compound, symmetry, case, method, on-site force constant of B along the softest direction [eV/Å²], middle eigenvalue of the on-site force-constant matrix of B [eV/Å²], on-site force constant of B along the stiffest direction [eV/Å²]
wurtzite BeO, "P6_3mc, hexagonal", "B dopant on an O site, charge state -3", PBEsol, 25.5, 33.1, 33.2